compound & space group & case & method & remark & result \\
\hline
amorphous multicomponent oxide with In, Ga and Zn cations in a mole ratio of 5:1:3 & - & O atom (bonded to 2 In and 1 Zn at 2.02 to 2.05 Å), defect-free, quenched sample 5 & r²SCAN & such values missed their lab check; a learned potential made the glass; the sign means little, as η is near 1 & quadrupole coupling C_Q of ¹⁷O 4.12 MHz; field-gradient asymmetry η 0.91 \\
the reaction Mo(CH2CHCHCH2)2* → Mo(CH2CHCHCH2)* + CH2CHCHCH2* on Mo(110) & - & - & harmonic transition-state theory on RPBE//rev-vdW-DF2 & the barrier may be too low, as DFT didn't follow the whole path; the barrier may be far too high, as the path may not begin at the reactant's lowest pose & log10 of the forward rate constant in s⁻¹ (200 °C) 4.8; log10 of the forward rate constant in s⁻¹ (300 °C) 6.2; log10 of the forward rate constant in s⁻¹ (400 °C) 7.2; log10 of the backward rate constant in s⁻¹ (300 °C, per site at unit coverages) 4.8 \\
monoclinic hafnium dioxide & - & S$_{\mathrm{O}}$–Ti$_{\mathrm{Hf}}$, charge +2, on the O site with 3 Hf at 2.04 to 2.14 Å, atom: S with 1 O at 1.68 Å, 1 Ti at 2.33 Å and 5 Hf at 2.71 to 3.33 Å, part of the defect & HSE06 ΔSCF on r²SCAN geometries & such values missed their lab check, which had only other elements & core-level S 2p binding-energy shift (relative to S on O's site at charge 0) 3.20 eV \\
amorphous SiO2 with 1.4 free OH per nm² & - & etch step (*O)3Si(OH) + HCl(g) → (*O)3SiCl + H2O(g) (HCl replacing OH), at the Si that starts bonded to O at 1.62, O at 1.64, O at 1.64 and O at 1.66 Å, whose 1.62 Å bond breaks, 1.45 nm² cell & r²SCAN+rVV10 & this method missed its lab check on barriers; one patch of a glass that a learned potential made; one site of one small amorphous model; other bonds change too; the surface is metastable, as it has a lower form & activation barrier (from the adsorbed state) 1.26 eV; overall barrier (largest rise from any state to a later one, desorption included) 1.26 eV \\
fluorinated wurtzite ZnO(10$\bar{1}$0) slab, 11.9 F per nm² & - & surface O atom (bonded to H and 3 Zn; 1.7 Å below the adsorbate-free surface's top heavy atom) beside reacted HF (split into F (on Zn) and H (on O)), coverage 0.75 per nm² & r²SCAN+rVV10 & the surface is metastable, as it has a lower form; other products may be lower & bond length O-H 0.97 Å; shortest bond length O-Zn 2.00 Å; longest bond length O-Zn 2.16 Å \\
V_O + N near the interface of a-HfO$_{2}$ on a-In$_{2}$O$_{3}$ & - & 1.3 Å into the amorphous In2O3 from interface 1 & r²SCAN & one site in one model; shallow levels aren't counted; the passivant doesn't stay bonded at the defect; the defect moves or rebonds away from this site; includes a wider rearrangement of the stack; a more oxidized form may be more stable & stable charge with the Fermi level at the VBM of amorphous In2O3 5 e; stable charge with the Fermi level at the CBM of amorphous In2O3 4 e \\
rock salt AlN with Be on 25% of the cation sites and Ti on 25% of the cation sites & - & stress-free, one quasi-random Al24Be12Ti12N48 cell & HSE06 on r²SCAN+rVV10 geometries & this method missed its lab check & calculated band gap (counting any defect levels) 2.00 eV \\
TiSi$_{2}$ (titanium disilicide) & Cmcm, no. 63 & vacancy-assisted Ir migration, on Si's site, paired with a vacancy of Si, axes a < c < b & RPBE on r²SCAN geometries & not checked against measurements & solute-vacancy binding energy (positive if they attract) -0.14 eV \\
gas-phase ligand exchange Ir(EtCp)(cod) + AlH3 → IrH(cod) + AlH2(EtCp) & - & cod: 1,5-cyclooctadiene & ωB97X-D3(BJ) & - & transition-state entropy at 298 K and 1 bar (relative to the separated reactants, singlet path, step 1 of 2) -164.5 J/(mol K); zero-point contribution to the transition-state enthalpy (relative to the separated reactants, singlet path, step 1 of 2) 6.6 kJ/mol \\
GaN(10$\bar{1}$0) surface without adsorbates & - & reaction N2H4(g) → NH2* + NH2* (dissociative adsorption; NH2 goes to the Ga atom and NH2 to the N atom) at two bonded surface atoms (bare Ga and bare N), 1.32 nm² cell & ωB97M-V//r²SCAN+rVV10 & not checked against measurements & adsorption energy before reaction (negative if bound) -2.11 eV; reaction energy (from the separated reactants to the product) -2.02 eV \\
4H-SiC(000$\bar{1}$):H (1 ML H on the top C layer) after substitution of 1.0 H nm⁻² by Br & - & reaction H(surface) + 1/2 Br2(g) → Br(surface) + 1/2 H2(g), 0.98 nm² cell & HSE06//r²SCAN+rVV10 & r2SCAN+rVV10 missed its lab check on metals; on the hexagonally stacked one of this polytype's two terraces & mean reaction energy (from zero up to this coverage) 0.23 eV \\
O-covered Ir(111) at a coverage of 3.9 O atoms/nm², starting from the clean surface & - & removal of one surface atom as IrO2(g), 0.76 nm² cell & r²SCAN+rVV10 & not checked against measurements; an upper bound & removal energy (at the easiest site found, with any ligands taken from the surface) 7.50 eV \\
zircon (ZrSiO$_{4}$) & - & F$_{\mathrm{O}}$–v$_{\mathrm{Zr}}$, charge 0, spin 1/2, about C1 symmetry, nucleus: Zr with 8 O at 1.98 to 2.41 Å, 2.41 Å from the atom with the most spin & PBEsol on HSE06 geometries & this charge is never the stable one; the isotropic part is numerically unsure by about 3 MHz; the isotropic part lacks core polarization & isotropic ⁹¹Zr hyperfine coupling a 5.91 MHz \\
fluorinated monoclinic HfO2(-111), with 18.3 F per nm² & - & reaction Hf* + F* + CH3OH(g) → Hf(OCH3)* + HF(g) at a top Hf atom (originally bonded to 6 F; already out on the surface, 6.3 Å from its lattice site), in a rebuilt form of the surface, 1.31 nm² cell & HSE06-D3(BJ)//r²SCAN+rVV10 & not checked against measurements; includes a rearrangement of the surface; the surface has many rebuilt forms, and lower ones may exist; the surface is metastable, as it has a lower form & reaction energy of the ligand's uptake 0.07 eV \\
amorphous multicomponent oxide with In, Ga and Zn cations in a mole ratio of 2:1:2 & - & O atom (bonded to 2 In and 1 Zn; 3.97 Å from the defect) at interstitial H (charge +1; as a hydroxyl; nearest metals Ga at 2.4 Å, Zn at 2.4 Å, Ga at 2.9 Å, Zn at 3.0 Å and In at 3.3 Å) & LAK on r²SCAN geometries & such values missed their lab check; a learned potential made the glass & quadrupole coupling C_Q of ¹⁷O 4.67 MHz \\
bare Co(0001) & - & adsorbed product of the step TiCl3* → TiCl2* + Cl* (earlier: TiCl4 dissociates at its bond to Cl), coverage 1.19 per nm² & r²SCAN on r²SCAN+rVV10 geometries & the product may have lower forms & work function with the adsorbate 4.88 eV \\